| formula | case | method | remark | O 1s binding energy shift without final-state effects, relative to the O average in the defect-free film [eV] | ΔE$_B$(O 1s, initial state) with respect to the same site in the defect-free cell [eV] |
|---|---|---|---|---|---|
| a-InGaZnO (In:Ga:Zn = 4:2:3) | O atom (bonded to 2 In and 1 Ga; 3.09 Å from the defect) at an O vacancy holding one H (charge -1; as H on metal; the missing O was bonded to 2 In and 1 Ga; nearest metals In at 1.9 Å, In at 2.1 Å, Ga at 2.9 Å, In at 3.1 Å and Ga at 3.2 Å) | r2SCAN | not checked against measurements; a learned potential made the glass; it may ionize in a larger cell; metals trap two of the electrons, and in HSE06 such forms are almost never as stable as charge +1; includes a lasting rearrangement of the glass; without the cell's charged background, about 0.2 eV higher per unit of positive charge; with the core hole its sign may differ | -0.21 | -0.33 |
| amorphous In2O3 | O atom (bonded to 3 In; to 4 In without the defect; 1.71 Å from the defect) at an O vacancy (charge +2; the missing O was bonded to 3 In; nearest metals In at 2.1 Å, In at 2.1 Å, In at 2.3 Å, In at 3.5 Å and In at 3.6 Å) | r2SCAN | not checked against measurements; a learned potential made the glass; includes a lasting rearrangement of the glass; without the cell's charged background, about 0.2 eV higher per unit of positive charge; with the core hole its sign may differ | -0.16 | 0.05 |
| amorphous InGaZnO4 | O atom (bonded to 1 Ga and 3 Zn; 3.35 Å from the defect) at interstitial H (charge -1; as a hydroxyl; nearest metals Ga at 2.4 Å, Ga at 2.5 Å, Ga at 2.7 Å, In at 2.8 Å and Ga at 2.9 Å) | r2SCAN | not checked against measurements; a learned potential made the glass; it may ionize in a larger cell; metals trap two of the electrons, and in HSE06 such forms are almost never as stable as charge +1; without the cell's charged background, about 0.2 eV higher per unit of positive charge; with the core hole its sign may differ | 0.30 | -0.15 |
| amorphous Ga$_2$O$_3$ | O atom (bonded to 3 Ga; 2.62 Å from the defect) at an O vacancy (charge +2; the missing O was bonded to 3 Ga; nearest metals Ga at 1.9 Å, Ga at 2.1 Å, Ga at 2.3 Å, Ga at 3.0 Å and Ga at 3.1 Å) | r2SCAN | not checked against measurements; a learned potential made the glass; includes a lasting rearrangement of the glass; without the cell's charged background, about 0.2 eV higher per unit of positive charge; with the core hole its sign may differ | -0.19 | 0.07 |
| a-InGaZnO (In:Ga:Zn = 2:1:1) | O atom (bonded to 1 In and 3 Zn; 3.16 Å from the defect) at an O vacancy (charge +2; the missing O was bonded to 3 In and 1 Zn; nearest metals In at 2.4 Å, Zn at 2.5 Å, In at 2.6 Å, In at 2.6 Å and In at 3.4 Å) | r2SCAN | not checked against measurements; a learned potential made the glass; without the cell's charged background, about 0.2 eV higher per unit of positive charge; with the core hole its sign may differ | 0.38 | -0.12 |
| amorphous In-Ga-Zn oxide (In:Ga:Zn = 1:4:1) | O atom (bonded to 1 Ga and 2 Zn; 2.63 Å from the defect) at an O vacancy holding one H (charge -1; as H on metal; the missing O was bonded to 1 In and 2 Ga; nearest metals Ga at 1.5 Å, In at 1.6 Å, Ga at 2.3 Å, Ga at 3.3 Å and Zn at 3.6 Å) | r2SCAN | not checked against measurements; a learned potential made the glass; metals trap two of the electrons, and in HSE06 such forms are almost never as stable as charge +1; without the cell's charged background, about 0.2 eV higher per unit of positive charge; with the core hole its sign may differ | -0.20 | -0.06 |
| a-InGaZnO (In:Ga:Zn = 3:1:2) | O atom (bonded to 3 In and 1 Zn; 3.17 Å from the defect) at interstitial H (charge -1; as H on metal; nearest metals In at 1.8 Å, In at 2.1 Å, Zn at 2.6 Å, Ga at 3.1 Å and In at 3.2 Å) | r2SCAN | not checked against measurements; a learned potential made the glass; usually not the lowest form at this charge; without the cell's charged background, about 0.2 eV higher per unit of positive charge; with the core hole its sign may differ | 0.26 | 0.04 |
| amorphous indium-gallium oxide (1:1 In:Ga) | O atom (bonded to 2 In and 1 Ga; 2.85 Å from the defect) at an O vacancy holding one H (charge -1; as H on metal; the missing O was bonded to 1 In and 2 Ga; nearest metals Ga at 1.9 Å, Ga at 2.0 Å, In at 2.2 Å, In at 3.1 Å and Ga at 3.2 Å) | r2SCAN | not checked against measurements; a learned potential made the glass; it may ionize in a larger cell; metals trap two of the electrons, and in HSE06 such forms are almost never as stable as charge +1; without the cell's charged background, about 0.2 eV higher per unit of positive charge; with the core hole its sign may differ | -0.27 | -0.12 |
| amorphous In-Ga-Zn oxide (In:Ga:Zn = 1:3:2) | O atom (bonded to 2 Ga and 1 Zn; 2.47 Å from the defect) at an O vacancy (charge +2; the missing O was bonded to 1 In and 3 Ga; nearest metals Ga at 2.2 Å, In at 2.3 Å, Ga at 2.5 Å, Ga at 2.6 Å and Ga at 3.0 Å) | r2SCAN | not checked against measurements; a learned potential made the glass; without the cell's charged background, about 0.2 eV higher per unit of positive charge; with the core hole its sign may differ | 0.11 | 0.23 |
| amorphous In-Ga-Zn oxide (In:Ga:Zn = 2:2:1) | O atom (neighbours Ga at 1.80 Å (which has 4 O), Zn at 1.96 Å (4 O), In at 2.16 Å (6 O); H at 2.27 Å; 2.28 Å from the defect) at interstitial H (charge -1; as H on metal; nearest metals In at 1.8 Å, In at 2.0 Å, Ga at 2.8 Å, In at 3.1 Å and Zn at 3.2 Å) | r2SCAN | not checked against measurements; a learned potential made the glass; usually not the lowest form at this charge; without the cell's charged background, about 0.2 eV higher per unit of positive charge; with the core hole its sign may differ | -0.30 | -0.54 |
| amorphous In-Zn oxide (In:Zn = 1:1) | O atom (neighbours In at 2.07 Å (which has 5 O), Zn at 2.12 Å (4 O), In at 2.21 Å (6 O), In at 2.55 Å (5 O); 2.93 Å from the defect) at an O vacancy (charge +2; the missing O was bonded to 3 In; nearest metals In at 1.9 Å, In at 2.1 Å, In at 2.6 Å, Zn at 2.9 Å and Zn at 3.3 Å) | r2SCAN | not checked against measurements; a learned potential made the glass; without the cell's charged background, about 0.2 eV higher per unit of positive charge; with the core hole its sign may differ | 0.22 | 0.45 |
| amorphous indium-zinc oxide (1:3 In:Zn) | O atom (bonded to 4 Zn; 3.39 Å from the defect) at an O vacancy (charge +2; the missing O was bonded to 2 In and 1 Zn; nearest metals In at 2.3 Å, Zn at 2.3 Å, In at 2.7 Å, Zn at 2.8 Å and Zn at 2.9 Å) | r2SCAN | not checked against measurements; a learned potential made the glass; without the cell's charged background, about 0.2 eV higher per unit of positive charge; with the core hole its sign may differ | 0.62 | 0.20 |
| a-InGaZnO (In:Ga:Zn = 1:1:2) | O atom (bonded to 1 In and 2 Zn; 3.58 Å from the defect) at interstitial H (charge -1; as H on metal; nearest metals Ga at 1.6 Å, Zn at 1.9 Å, Zn at 2.3 Å, In at 3.0 Å and Zn at 3.2 Å) | r2SCAN | not checked against measurements; a learned potential made the glass; usually not the lowest form at this charge; includes a lasting rearrangement of the glass; without the cell's charged background, about 0.2 eV higher per unit of positive charge; with the core hole its sign may differ | -0.06 | 0.05 |
| a-InGaZnO (In:Ga:Zn = 1:2:1) | O atom (bonded to 2 In, 1 Ga and 1 Zn; to 1 In, 1 Ga and 1 Zn without the defect; 2.58 Å from the defect) at an O vacancy holding two H (charge +2; as one H on metal and a hydroxyl; the missing O was bonded to 2 In, 1 Ga and 1 Zn; nearest metals Zn at 2.0 Å, Ga at 2.1 Å, In at 2.5 Å, In at 2.9 Å and Ga at 3.2 Å) | r2SCAN | not checked against measurements; a learned potential made the glass; without the cell's charged background, about 0.2 eV higher per unit of positive charge; with the core hole its sign may differ | 0.24 | 0.73 |
| amorphous indium-gallium oxide (3:1 In:Ga) | O atom (bonded to 4 In; 2.85 Å from the defect) at an O vacancy holding one H (charge -1; as H on metal; the missing O was bonded to 3 In and 1 Ga; nearest metals In at 2.0 Å, Ga at 2.1 Å, In at 2.5 Å, In at 3.3 Å and In at 3.6 Å) | r2SCAN | not checked against measurements; a learned potential made the glass; it may ionize in a larger cell; metals trap two of the electrons, and in HSE06 such forms are almost never as stable as charge +1; includes a lasting rearrangement of the glass; without the cell's charged background, about 0.2 eV higher per unit of positive charge; with the core hole its sign may differ | -0.02 | -0.21 |
| amorphous indium-gallium oxide (2:1 In:Ga) | O atom (neighbours Ga at 1.89 Å (which has 4 O), Ga at 1.93 Å (4 O), In at 2.17 Å (5 O), In at 2.56 Å (5 O); 1.69 Å from the defect) at an O vacancy (charge +2; the missing O was bonded to 3 In and 1 Ga; nearest metals In at 2.1 Å, Ga at 2.1 Å, In at 2.4 Å, In at 2.7 Å and Ga at 3.1 Å) | r2SCAN | not checked against measurements; a learned potential made the glass; without the cell's charged background, about 0.2 eV higher per unit of positive charge; with the core hole its sign may differ | 1.27 | 1.48 |